a-InGaZnO4 (low density, 5.24 g/cc), In atom (bonded to 5 O at 2.05 to 2.23 Å), pristine, quenched model 3
functional: r2SCAN meta-GGA
remark: such values missed their lab check, which had only other elements; a learned potential made the glass
quadrupole coupling C_Q of ¹¹⁵In: -265 MHz
field-gradient asymmetry η: 0.47